Relaxed structures from a DFT study of N on As's site at the Ga core of the 30° Shockley partial in GaAs (F-43m)

They can include metastable forms and reference structures, such as a clean host or a free molecule. Learned potentials proposed many of the starting structures, and made any amorphous part.

The defect in the dipole's cell (As287Ga288N, charge +2), relaxed in r2SCAN:
576
Lattice="21.4436 -19.6645 0.9696 20.3312 19.6645 -0.8532 0 0 16.0337" pbc="T T T"
As 12.493 9.404 -0.358
Ga 28.729 10.212 -0.286
As 17.197 6.134 -0.181
Ga 26.458 6.944 -0.196
As 19.488 9.396 -0.165
As 26.429 9.39 -0.207
Ga 14.826 10.214 -0.235
Ga 21.804 10.209 -0.158
As 14.851 12.681 -0.213
Ga 24.114 13.476 -0.153
As 21.925 2.852 -0.062
Ga 17.265 3.683 -0.112
Ga 24.226 3.675 -0.088
As 24.157 6.124 -0.144
Ga 19.516 6.943 -0.148
As 21.804 12.663 -0.127
Ga 17.184 13.49 -0.138
As 24.134 15.93 -0.081
As 17.239 15.951 -0.054
Ga 19.575 16.779 -0.026
As 12.971 -0.458 0.145
As 19.74 -0.413 0.077
Ga 15.217 0.413 0.059
Ga 22.043 0.402 0.065
Ga 12.991 -2.919 0.288
Ga 26.883 -2.856 0.255
As 29.293 -6.937 0.406
As 31.62 -3.588 0.39
Ga 10.732 -6.305 0.467
Ga 31.618 -6.087 0.503
As 10.759 -3.897 0.475
As 8.398 -7.018 0.594
Ga 6.099 -2.907 0.717
Ga 33.943 -2.811 0.815
As 6.133 -0.433 0.857
Ga 3.894 0.439 0.962
As 41.196 -0.421 1.099
As 34.182 -0.287 1.153
Ga 38.909 0.424 1.155
As 4.211 2.881 1.2
Ga 6.577 3.681 1.266
As 6.633 6.139 1.37
Ga 34.181 3.695 1.483
As 34.473 6.141 1.514
Ga 32.222 1.088 1.583
N 32.227 3.035 1.617
Ga 8.98 6.921 1.56
Ga 11.326 10.243 1.621
As 11.428 2.806 1.685
As 13.689 6.128 1.724
Ga 29.923 6.996 1.674
As 29.901 9.429 1.699
As 9.58 -0.624 1.763
Ga 13.745 3.671 1.802
Ga 27.665 3.691 1.847
As 27.632 6.142 1.796
Ga 16.017 6.945 1.808
As 15.999 9.404 1.783
As 22.962 9.391 1.843
Ga 18.325 10.213 1.836
Ga 25.269 10.204 1.805
As 25.263 12.653 1.833
As 18.441 2.858 1.917
As 25.386 2.856 1.924
Ga 20.752 3.674 1.928
As 20.681 6.125 1.866
Ga 22.991 6.94 1.857
As 18.337 12.671 1.867
Ga 20.658 13.487 1.888
Ga 25.544 0.408 2.041
As 20.704 15.944 1.969
Ga 23.023 16.773 1.953
As 16.285 -0.415 2.118
As 23.244 -0.42 2.07
As 30.245 -0.268 2.059
Ga 11.765 0.392 2.077
Ga 18.583 0.41 2.077
As 18.71 -16.78 2.196
Ga 21.034 -15.949 2.169
As 21.104 -13.496 2.246
As 21.052 -3.688 2.198
Ga 16.415 -2.867 2.22
Ga 23.366 -2.872 2.203
Ga 16.473 -12.707 2.296
Ga 23.43 -12.677 2.259
As 16.484 -10.248 2.328
As 23.458 -10.217 2.29
Ga 18.8 -9.419 2.287
Ga 25.786 -9.401 2.336
As 18.788 -6.963 2.274
As 25.792 -6.933 2.313
Ga 21.103 -6.143 2.261
As 14.121 -3.703 2.308
As 28.114 -3.62 2.302
Ga 14.161 -6.156 2.35
Ga 28.124 -6.105 2.386
Ga 9.557 -3.013 2.406
Ga 30.461 -2.78 2.355
As 30.447 -10.264 2.488
Ga 11.88 -9.433 2.463
As 11.866 -6.995 2.493
As 32.788 -6.938 2.54
Ga 7.237 -6.209 2.613
Ga 35.122 -6.137 2.736
As 7.252 -3.764 2.667
Ga 7.488 0.409 2.744
As 35.159 -3.656 2.808
Ga 37.521 -2.879 2.918
As 2.82 -0.427 2.97
Ga 0.537 0.422 3.027
As 37.691 -0.413 3.124
Ga 35.427 0.484 3.193
As 7.792 2.822 3.259
Ga 31.229 3.69 3.338
As 35.502 2.927 3.401
Ga 33.389 6.997 3.538
Ga 10.169 3.58 3.611
As 10.162 6.067 3.597
As 31.111 6.132 3.61
Ga 12.492 6.925 3.703
As 12.492 9.402 3.652
Ga 28.74 10.218 3.718
As 14.931 2.853 3.85
As 28.916 2.913 3.803
As 17.191 6.127 3.829
Ga 26.461 6.954 3.798
As 19.489 9.395 3.843
As 26.434 9.4 3.798
Ga 14.821 10.226 3.769
As 14.836 12.698 3.789
As 21.927 2.854 3.943
Ga 17.258 3.672 3.9
Ga 24.223 3.678 3.92
As 24.161 6.128 3.859
Ga 19.512 6.94 3.862
Ga 21.806 10.211 3.85
As 21.815 12.667 3.88
Ga 17.173 13.492 3.869
Ga 24.13 13.485 3.854
As 24.178 15.944 3.925
Ga 28.954 0.485 4.017
As 17.219 15.953 3.951
Ga 19.552 16.778 3.981
As 19.776 -0.417 4.072
As 26.696 -0.415 4.08
Ga 15.062 0.409 4.092
Ga 22.069 0.405 4.055
As 22.169 -16.783 4.164
Ga 24.505 -15.954 4.18
Ga 17.527 -15.938 4.182
As 17.584 -3.691 4.22
As 24.553 -3.683 4.229
Ga 19.885 -2.869 4.191
As 12.736 -0.437 4.2
As 17.625 -13.493 4.289
As 24.579 -13.5 4.266
Ga 19.947 -12.677 4.255
Ga 26.913 -12.691 4.332
As 19.964 -10.223 4.288
Ga 15.353 -9.414 4.344
Ga 22.285 -9.407 4.288
As 15.332 -6.967 4.337
As 22.275 -6.951 4.273
Ga 17.635 -6.142 4.279
Ga 24.597 -6.141 4.301
Ga 12.943 -2.885 4.3
Ga 26.874 -2.867 4.27
As 13.051 -10.24 4.431
As 26.947 -10.228 4.354
As 29.294 -6.941 4.419
As 31.65 -3.608 4.435
Ga 29.281 -9.42 4.465
Ga 10.673 -6.141 4.485
Ga 31.622 -6.104 4.514
As 10.639 -3.664 4.499
As 8.389 -7.001 4.603
Ga 6.169 -2.91 4.72
Ga 34.007 -2.889 4.843
As 6.408 -0.445 4.815
Ga 4.081 0.412 4.933
As 41.112 -0.419 5.107
As 34.277 -0.431 5.183
Ga 38.822 0.428 5.17
As 4.239 2.869 5.197
Ga 6.591 3.67 5.259
As 6.642 6.132 5.366
Ga 34.521 3.77 5.498
As 34.527 6.205 5.536
Ga 32.209 0.655 5.641
As 32.203 3.034 5.558
Ga 8.983 6.92 5.561
Ga 11.325 10.24 5.631
As 11.387 2.783 5.717
As 13.678 6.111 5.738
Ga 29.931 6.929 5.662
As 29.912 9.382 5.681
Ga 13.727 3.647 5.821
Ga 27.71 3.709 5.831
As 27.625 6.146 5.795
Ga 16.009 6.938 5.814
As 15.994 9.4 5.785
Ga 18.322 10.21 5.842
Ga 25.269 10.197 5.814
As 25.258 12.644 5.847
As 18.446 2.858 5.923
As 25.415 2.86 5.913
Ga 20.756 3.673 5.936
As 20.685 6.124 5.872
Ga 22.995 6.937 5.863
As 22.961 9.387 5.851
As 18.337 12.669 5.868
Ga 20.659 13.487 5.889
Ga 23.027 16.779 5.944
Ga 18.601 0.408 6.049
As 20.708 15.944 5.961
As 16.309 -0.422 6.065
As 23.216 -0.42 6.081
As 30.123 -0.414 6.069
Ga 25.504 0.411 6.06
As 18.657 -16.777 6.182
Ga 20.998 -15.953 6.164
As 21.051 -3.684 6.209
Ga 16.416 -2.874 6.212
Ga 23.362 -2.871 6.213
As 21.088 -13.5 6.252
Ga 16.502 -12.657 6.316
Ga 23.415 -12.681 6.267
As 16.504 -10.212 6.344
As 23.445 -10.225 6.297
Ga 18.815 -9.401 6.3
Ga 25.773 -9.417 6.347
As 25.771 -6.956 6.323
As 18.793 -6.95 6.287
Ga 14.165 -6.164 6.343
Ga 21.106 -6.138 6.272
As 14.123 -3.712 6.284
As 28.065 -3.679 6.316
Ga 11.629 0.381 6.274
Ga 11.88 -9.448 6.434
As 11.867 -7.009 6.432
Ga 28.099 -6.145 6.4
Ga 30.398 -2.869 6.382
As 30.447 -10.266 6.495
As 32.787 -6.944 6.557
Ga 7.231 -6.222 6.633
Ga 9.524 -3.012 6.624
As 7.227 -3.782 6.713
Ga 35.124 -6.153 6.767
As 35.166 -3.686 6.865
Ga 37.52 -2.884 6.94
As 2.848 -0.418 6.903
Ga 7.347 0.427 6.945
Ga 0.555 0.422 6.973
As 37.665 -0.419 7.166
As 9.516 -0.619 7.255
Ga 35.383 0.459 7.301
As 7.752 2.847 7.288
As 35.589 2.907 7.482
Ga 10.145 3.597 7.633
As 10.152 6.077 7.608
Ga 33.382 7.01 7.566
Ga 31.052 3.767 7.689
As 31.077 6.197 7.676
Ga 12.487 6.926 7.713
As 12.492 9.401 7.661
Ga 28.741 10.185 7.71
As 17.198 6.135 7.836
Ga 26.463 6.94 7.819
As 26.434 9.385 7.805
Ga 14.826 10.212 7.78
As 14.851 12.676 7.802
As 14.956 2.851 7.858
As 21.936 2.852 7.949
As 28.806 2.884 7.859
Ga 17.27 3.683 7.907
Ga 24.242 3.672 7.923
As 24.162 6.121 7.867
Ga 19.519 6.942 7.87
As 19.488 9.396 7.852
Ga 21.805 10.207 7.86
As 21.803 12.662 7.889
Ga 17.183 13.486 7.875
Ga 24.114 13.474 7.863
As 24.132 15.928 7.935
Ga 28.922 0.446 8.036
As 17.244 15.944 7.955
Ga 19.576 16.778 7.985
As 19.739 -0.413 8.088
As 26.659 -0.426 8.074
Ga 15.22 0.412 8.076
Ga 22.042 0.402 8.072
As 22.163 -16.783 8.151
Ga 24.503 -15.96 8.171
Ga 17.573 -15.948 8.234
As 17.569 -3.682 8.23
As 24.536 -3.693 8.239
Ga 19.874 -2.864 8.199
As 12.973 -0.459 8.162
As 17.634 -13.496 8.304
As 24.578 -13.505 8.264
Ga 19.948 -12.678 8.27
Ga 26.915 -12.705 8.333
As 19.967 -10.225 8.299
Ga 22.284 -9.412 8.3
As 22.27 -6.957 8.283
Ga 17.626 -6.135 8.29
Ga 24.589 -6.149 8.311
Ga 12.992 -2.921 8.304
Ga 26.85 -2.876 8.282
As 13.033 -10.212 8.442
As 26.945 -10.24 8.361
Ga 15.343 -9.403 8.357
As 15.318 -6.954 8.35
As 29.289 -6.952 8.431
As 31.643 -3.612 8.45
Ga 29.278 -9.428 8.474
Ga 10.734 -6.31 8.482
Ga 31.617 -6.099 8.527
As 10.76 -3.901 8.491
As 8.404 -7.038 8.6
Ga 6.099 -2.911 8.735
Ga 33.997 -2.814 8.869
As 6.131 -0.435 8.871
Ga 3.892 0.438 8.972
As 41.196 -0.422 9.095
Ga 38.908 0.419 9.152
As 4.201 2.88 9.213
As 34.134 -0.364 9.26
Ga 6.569 3.68 9.281
As 6.63 6.137 9.386
Ga 34.478 3.766 9.524
As 34.53 6.201 9.548
Ga 8.977 6.919 9.577
Ga 11.324 10.24 9.64
As 11.427 2.805 9.702
As 32.183 3.007 9.702
As 13.689 6.127 9.742
Ga 29.909 6.993 9.702
As 29.902 9.427 9.712
As 9.579 -0.626 9.781
Ga 13.745 3.67 9.819
As 27.626 6.138 9.817
Ga 16.017 6.946 9.825
As 15.998 9.404 9.8
Ga 25.277 10.198 9.822
As 25.265 12.648 9.848
As 18.454 2.86 9.935
As 25.391 2.853 9.945
Ga 20.771 3.672 9.949
Ga 27.676 3.69 9.895
As 20.689 6.124 9.883
Ga 23.001 6.934 9.876
As 22.967 9.387 9.859
Ga 18.324 10.213 9.853
As 18.336 12.67 9.883
Ga 20.657 13.487 9.904
As 30.042 -0.415 10.032
As 20.702 15.943 9.983
Ga 23.021 16.772 9.968
As 16.291 -0.413 10.136
As 23.215 -0.424 10.088
Ga 11.765 0.391 10.094
Ga 18.592 0.411 10.096
Ga 25.503 0.403 10.069
As 18.716 -16.786 10.211
Ga 21.033 -15.957 10.182
As 21.045 -3.686 10.214
Ga 16.418 -2.865 10.237
Ga 23.354 -2.874 10.222
As 21.1 -13.503 10.262
Ga 16.503 -12.658 10.324
Ga 23.423 -12.688 10.275
As 16.505 -10.213 10.348
As 23.446 -10.232 10.307
Ga 18.815 -9.401 10.306
As 18.792 -6.95 10.291
As 25.764 -6.965 10.331
Ga 21.103 -6.138 10.278
As 14.124 -3.702 10.324
As 28.046 -3.691 10.321
Ga 25.771 -9.423 10.353
Ga 14.162 -6.154 10.368
Ga 28.087 -6.15 10.406
Ga 9.556 -3.016 10.422
Ga 30.361 -2.838 10.365
Ga 32.164 0.671 10.404
As 30.445 -10.268 10.506
Ga 11.882 -9.436 10.482
As 11.867 -6.996 10.51
As 32.791 -6.946 10.563
Ga 7.244 -6.226 10.625
As 7.253 -3.776 10.681
Ga 35.131 -6.158 10.765
As 35.189 -3.697 10.844
Ga 7.484 0.408 10.76
Ga 37.543 -2.891 10.938
As 2.82 -0.427 10.981
Ga 0.538 0.422 11.033
As 37.777 -0.436 11.139
Ga 35.503 0.38 11.217
As 7.788 2.822 11.274
As 35.609 2.862 11.465
Ga 10.166 3.58 11.627
As 10.161 6.066 11.614
Ga 33.387 7.001 11.575
As 31.065 6.249 11.705
Ga 12.491 6.924 11.72
As 12.492 9.401 11.671
Ga 28.748 10.204 11.746
Ga 31.081 3.839 11.767
As 17.193 6.127 11.845
Ga 26.47 6.949 11.83
As 26.439 9.396 11.82
Ga 14.823 10.219 11.793
As 14.842 12.687 11.818
As 14.935 2.853 11.866
As 28.85 2.856 11.882
Ga 17.262 3.672 11.916
As 24.169 6.124 11.883
Ga 19.515 6.939 11.878
As 19.491 9.395 11.859
Ga 21.809 10.21 11.866
As 21.815 12.667 11.896
Ga 17.176 13.486 11.89
Ga 24.13 13.485 11.87
As 24.176 15.944 11.941
As 21.947 2.856 11.972
Ga 24.252 3.673 11.958
As 17.228 15.944 11.976
Ga 19.558 16.775 12.001
As 19.78 -0.414 12.097
As 26.636 -0.428 12.105
Ga 15.065 0.409 12.109
Ga 22.075 0.406 12.088
Ga 28.913 0.381 12.051
As 22.161 -16.783 12.186
Ga 17.571 -15.953 12.236
Ga 24.498 -15.957 12.198
As 17.586 -3.686 12.239
As 24.53 -3.697 12.248
Ga 19.887 -2.866 12.212
As 12.738 -0.437 12.217
As 17.639 -13.499 12.308
As 24.577 -13.502 12.284
Ga 19.951 -12.679 12.275
As 19.966 -10.224 12.306
Ga 22.283 -9.411 12.307
As 22.267 -6.957 12.292
Ga 24.585 -6.151 12.319
Ga 17.638 -6.137 12.298
Ga 12.944 -2.885 12.317
Ga 26.841 -2.874 12.286
Ga 26.911 -12.693 12.35
As 26.946 -10.23 12.372
Ga 15.355 -9.403 12.364
As 15.334 -6.959 12.356
As 29.295 -6.943 12.433
As 31.656 -3.59 12.428
As 13.055 -10.234 12.451
Ga 29.281 -9.419 12.482
Ga 10.674 -6.141 12.501
Ga 31.622 -6.078 12.525
As 10.639 -3.664 12.515
As 8.393 -7.01 12.623
Ga 6.169 -2.914 12.733
Ga 34.038 -2.854 12.848
As 6.403 -0.447 12.831
Ga 4.076 0.412 12.95
Ga 32.267 0.668 12.904
As 41.15 -0.424 13.128
As 34.386 -0.436 13.242
Ga 38.874 0.425 13.184
As 4.238 2.869 13.215
Ga 6.59 3.671 13.276
As 6.642 6.134 13.384
Ga 34.509 3.762 13.489
As 34.537 6.201 13.555
Ga 8.984 6.923 13.579
Ga 11.325 10.249 13.647
As 11.386 2.782 13.732
Ga 29.922 6.963 13.745
As 29.908 9.408 13.745
As 32.24 2.971 13.754
Ga 13.726 3.647 13.835
As 13.678 6.111 13.754
As 27.63 6.14 13.833
Ga 16.009 6.936 13.832
As 15.996 9.397 13.806
Ga 25.269 10.198 13.832
As 18.447 2.858 13.94
Ga 27.74 3.696 13.891
As 20.686 6.124 13.89
Ga 22.996 6.938 13.882
As 22.962 9.388 13.868
Ga 18.324 10.209 13.86
As 25.258 12.646 13.864
As 18.339 12.668 13.89
Ga 20.661 13.487 13.908
As 30.263 -0.345 14.013
As 25.436 2.861 13.976
Ga 20.757 3.673 13.954
As 20.709 15.944 13.984
Ga 23.028 16.779 13.963
As 16.31 -0.42 14.085
As 23.227 -0.417 14.12
Ga 18.602 0.409 14.071
Ga 25.52 0.41 14.102
As 18.677 -16.78 14.242
Ga 21.007 -15.953 14.204
As 21.053 -3.682 14.232
Ga 16.416 -2.872 14.231
Ga 23.364 -2.869 14.237
As 21.095 -13.499 14.273
Ga 16.504 -12.655 14.323
Ga 23.419 -12.679 14.287
As 23.448 -10.223 14.316
Ga 18.818 -9.398 14.316
As 25.775 -6.951 14.338
As 18.795 -6.947 14.306
Ga 21.107 -6.135 14.291
As 14.124 -3.709 14.303
As 28.072 -3.666 14.316
Ga 30.385 -2.785 14.333
Ga 11.628 0.381 14.29
As 16.509 -10.209 14.36
Ga 25.775 -9.412 14.364
Ga 14.166 -6.16 14.362
Ga 28.102 -6.13 14.406
As 30.448 -10.262 14.512
Ga 11.879 -9.438 14.452
As 11.868 -7.001 14.451
As 32.788 -6.933 14.568
Ga 7.231 -6.221 14.649
Ga 9.524 -3.011 14.64
As 7.226 -3.781 14.729
Ga 35.125 -6.146 14.789
As 35.17 -3.675 14.879
As 2.853 -0.418 14.929
Ga 37.527 -2.879 14.959
Ga 0.562 0.423 15.004
Ga 7.345 0.427 14.96
As 37.738 -0.42 15.188
Ga 35.485 0.48 15.236
As 9.514 -0.618 15.27
As 7.753 2.847 15.303
As 35.525 2.918 15.521
Ga 10.146 3.598 15.649
As 10.153 6.078 15.625
Ga 33.379 7.027 15.571
As 31.111 6.147 15.735
Ga 12.488 6.928 15.728
As 14.953 2.851 15.873
As 28.923 2.906 15.93
Ga 31.248 3.696 15.944
Ga 29.043 0.468 15.99
As 26.753 -0.405 16.1
As 22.176 -16.783 16.183
Ga 24.513 -15.957 16.195
As 17.57 -3.683 16.25
Ga 19.875 -2.864 16.22
Ga 17.533 -15.941 16.277
As 17.633 -13.495 16.315
As 24.583 -13.502 16.283
Ga 19.951 -12.676 16.287
As 19.97 -10.223 16.316
Ga 22.289 -9.405 16.318
As 22.28 -6.949 16.301
Ga 17.626 -6.135 16.308
Ga 24.602 -6.135 16.327
As 24.562 -3.678 16.258
Ga 26.92 -12.699 16.352
As 26.95 -10.232 16.378
Ga 15.346 -9.403 16.372
As 15.319 -6.955 16.368
As 13.034 -10.201 16.457
Ga 29.282 -9.418 16.49
